r2SCAN+rVV10 run on OH-terminated amorphous SiO2 (4.1 OH nm⁻²), band of the antisymmetric Si-O stretch of O bonded to two Si (the lower in wavenumber of 2 such; one mode per cell) at the reacting site after the step O-H* + O-SiH3* → (O)2SiH2* + H2 (earlier: SiH3(NiPr2) binds at O-H and loses NiPr2 as HNiPr2), 1.5 nm² supercell (remark: one small patch, and a learned potential made the glass; the product may have lower forms) finished: average interatomic distance in the bonds that stretch = 1.634 angstrom, Cartesian interatomic force constant along the bond = 24.2 eV/Å², portion of the band attributable to the stated motion = 62 %
DFT-PBEsol run on hydrogen-terminated silicon (100)-(2×1) with one hydrogen atom at each end of every dimer, band of the Si-Cl stretch of Cl bonded to Si (mixed with the motion of the slab's own bonds; one mode per cell) at the reacting site after the step Si-H* + HfCl4 → Si-Cl* + HfHCl3, 1.2 nm² supercell (remark: the product may have lower forms) finished: average interatomic distance in the bonds that stretch = 2.088 angstrom